{"compound": "gallium mononitride", "system": "molybdenum in an interstitial position, spin magnetic moments of 2 and 1 μB in charge states +2 and +1, respectively", "method": "HISS", "mass-weighted displacement ΔQ between the charge states (+2/+1) [amu^½ Å]": 5.35, "largest displacement of an atom between the charge states (+2/+1) [Å]": 0.50}